Within r2SCAN+SOC, Ta substituting for Ti in Ti2Ni2Ag (P4/mbm) (1 in 12) is found to have a density of states within about 0.4 eV of the Fermi energy of 0.753 states/eV per atom.
Within r2SCAN+rVV10, 2H-moly disulfide is found to have a calculated largest spacing between adjacent energy levels near the Fermi level of 1.023 eV and a calculated E_LUMO − E_HOMO of 1.023 eV.
Within r2SCAN meta-GGA, a (100)-oriented surface of orthorhombic BaSr2Zn4 (No. 71) (6.6 Å film) is found to have a density of states within about 0.2 eV of the Fermi energy of 0.774 states/eV per atom.
Within r2SCAN meta-GGA, a (100)-oriented surface of orthorhombic VIr5 (No. 65) (5.7 Å film) is found to have a mean nearest-neighbour distance of 2.599 Å, a separation of the film's two opposite outermost atomic planes of 3.661 Å and a min. internuclear distance of 2.542 Å.
A (100)-oriented surface of orthorhombic CdHgZn3Se5 (No. 44) (8.2 Å film) was studied in HSE03, where its ionisation energy equals 5.86 eV.
Within DFT (PBEsol), a (110)-oriented surface of tetragonal RuPt2Ni2Al5 (No. 99) (8.5 Å film) is found to have a density of states within about 0.2 eV of the Fermi energy of 0.461 states/eV per atom.
trigonal cuprous hexafluoroantimonate (No. 163) was studied in r2SCAN meta-GGA (remark: doubtful: two programs disagree under PBEsol), where its lattice parameter along the a axis equals 5.157 Å.
Within HSE06 hybrid DFT, the point defect Ge(As) in rhombohedral KNa2AsI6 (No. 146) (1 in 4) is found to have a calculated largest spacing between adjacent energy levels near the Fermi level of 2.203 eV, a calculated E_LUMO − E_HOMO of 0.672 eV, a net magnetic moment of the simulation cell (spin only) of 1 Bohr magnetons and a largest atomic spin magnetic moment of 0.176 Bohr magnetons.